Calculated properties

Within HSE06, Cd3ZnTe4 [Pmn21] is found to have a calculated least direct gap of 1.74 eV.